First-principles data

According to PBEsol on HSE06 geometries, a complex of Ga at the Si position and Sn at the Si position (Ga_Si–Sn_Si) in alpha-quartz silicon(IV) oxide (defect charge 0, electron spin 1/2, point symmetry ~C1) has a net spin magnetization summed over all Ga sites of -0.01 electrons, a net spin magnetization summed over all O sites of 1.02 electrons, a net spin magnetization summed over all Si sites of 0.00 electrons and a net spin magnetization summed over all Sn sites of -0.01 electrons.

At the DD-PBE0 on HSE06 geometries level, Mn on Ga's site next to a vacancy of Ga in wurtzite GaN (space group P63mc) (charge -2, spin 3/2, about Cs symmetry) (remark: may be spin-contaminated) shows a net spin magnetization summed over all Ga sites of 0.10 electrons, a net spin magnetization summed over all Mn sites of 3.09 electrons and a net spin magnetization summed over all N sites of -0.19 electrons.

At the PBEsol on HSE06 geometries level, a complex of Mg at the Ga position and O at the P position (Mg_Ga–O_P) in zinc-blende gallium monophosphide (spin-1/2 center with charge -1, near-Cs symmetry) shows a net spin magnetization summed over all Ga sites of 0.54 electrons, a net spin magnetization summed over all Mg sites of 0.04 electrons, a net spin magnetization summed over all O sites of 0.09 electrons and a net spin magnetization summed over all P sites of 0.33 electrons.

According to DD-PBE0 on HSE06 geometries, a complex of Sn at the Ga position and a Ga monovacancy (Sn_Ga–V_Ga) in beta-gallia (-1 charge state, S = 1/2, on a 4-fold coordinated Ga site (mean Ga–O distance 1.84 Å) and a 4-fold one (mean Ga–O distance 1.84 Å), near-Cs symmetry) (remark: this charge is never the stable one) has a net spin magnetization summed over all Ga sites of -0.02 electrons, a net spin magnetization summed over all O sites of 1.02 electrons and a net spin magnetization summed over all Sn sites of 0.00 electrons.